Simulation summary

* SnSi₂O₆ [C2], ε_[100] = +3%, uniaxial: DFT-PBEsol lattice constant a 9.477 Å, lattice constant b 4.840 Å, lattice constant c 5.619 Å, density 3.491 g/cm³, mean distance to the nearest neighbour 1.660 Å, shortest distance from O to its first shell of neighbours 1.621 Å
* Re2Zn [I4/mmm], on the lattice of Re2Al: DFT-PBEsol density of states within about 0.2 eV of the Fermi level 0.498 states/eV per atom, mean Fermi velocity 4.640 10⁵ m/s